{"compound": "Pb4SnSe4Te", "space_group": "Cm", "method": "PET-OMat-S (machine-learned potential)", "enthalpy of formation [eV per atom]": -0.51}
{"compound": "SiO2", "space_group": "Pnnm", "system": "N incorporated on the O sublattice (N_O) (site 1 of 3), 6.25% N doping", "method": "DD-RSH-CAM", "calculated HOMO-LUMO gap [eV]": 7.226, "net μ_spin per cell [μB]": 1, "maximum atom-resolved spin moment [μB]": 0.642}
{"compound": "Hf6GeAs2", "space_group": "P-62m", "system": "(10-10) surface, 12.4 Å film", "method": "r²SCAN", "density of electronic states g(E) within roughly 0.2 eV on either side of the Fermi level [states/eV per atom]": 0.677}
{"compound": "CsRbInBiI6", "space_group": "R3", "method": "MACE-MPA-0 (machine-learned potential)", "Debye temperature (elastic) [K]": 92.15}
{"compound": "SnGe2STe2", "space_group": "P3m1", "system": "neutral Sn vacancy, 24-atom cell", "method": "HSE", "calculated largest spacing between adjacent energy levels near the Fermi level [eV]": 0.996, "calculated HOMO-LUMO gap [eV]": 0.000}
{"compound": "Ag3Cu(10-10) surface", "space_group": "R-3m", "system": "film thickness 8.1 Å", "method": "vdW-DF3-opt2", "WF [eV]": 4.68}
{"compound": "TaPd9Ga2", "space_group": "P4/mmm", "system": "neutral Pd vacancy (V_Pd) (site 4 of 4), supercell of 48 atoms", "method": "r²SCAN", "remark": "doubtful: the cells may differ in a second way, such as a distortion that only some of them made, so their differences needn't come from the stated change", "avg. 1NN radial relaxation around the defect (+ outward, − inward) [angstrom]": -0.081, "maximum displacement of a host atom from its unrelaxed position [angstrom]": 0.412}
{"compound": "V2ReMoS8", "space_group": "Pmm2", "system": "neutral H interstitial, 24-atom cell", "method": "HSE", "density of electronic states g(E) within roughly 0.4 eV on either side of the Fermi level [states/eV per atom]": 0.127}
{"compound": "PtAuCuIn", "space_group": "I-4m2", "method": "PET-OMat-S (machine-learned potential)", "isotropic shear modulus μ (Hill approximation) [GPa]": 30.29, "Young's modulus (Voigt–Reuss–Hill average) [GPa]": 84.83, "elastic stiffness coefficient c11 [GPa]": 163.9, "elastic stiffness coefficient c12 [GPa]": 132.8, "elastic stiffness coefficient c13 [GPa]": 126.0, "elastic stiffness coefficient c33 [GPa]": 176.0}
{"compound": "Mg3YSc3(0001) surface", "space_group": "P63/m", "system": "film thickness 7.8 Å", "method": "HSE", "calculated bandgap energy [eV]": 0.00}
{"compound": "MnFeB3", "space_group": "Cmcm", "method": "r²SCAN", "mean atomic volume [Å^3/atom]": 7.8}
{"compound": "HfTe", "space_group": "P4/nmm", "system": "ultrathin sheet, 2-layer", "method": "DFT-LDA", "WF [eV]": 3.65}
{"compound": "NiWO4(010) surface", "space_group": "P21/c", "system": "film thickness 9.3 Å", "method": "BEEF-vdW", "net magnetization [μB/atom]": 0.33}
{"compound": "LaTaN2O", "space_group": "Pmc21", "system": "Ca substituting for La (8-fold site), 1 in 8", "method": "r²SCAN", "cell length a [angstrom]": 8.118, "unit-cell edge length b [angstrom]": 5.708, "length of lattice vector c [angstrom]": 5.702, "mean distance between the dopant and its 8 nearest neighbours [angstrom]": 2.711, "ΔV/V (per-atom volumes) [%]": -0.856}
{"compound": "Sc3NiGa3Ge2", "space_group": "P31m", "system": "Si incorporated on the Ge sublattice (Si_Ge), sublattice concentration 1/6", "method": "HSE", "ΔE_sub [eV]": 0.02}
{"compound": "ReAu5", "space_group": "Amm2", "method": "r²SCAN", "cell length a [angstrom]": 4.845, "unit-cell edge length b [angstrom]": 8.570, "length of lattice vector c [angstrom]": 4.949, "mass density [g/cm3]": 18.93, "mean NN distance [angstrom]": 2.806, "average distance from Re to its 12 nearest neighbors [angstrom]": 2.878}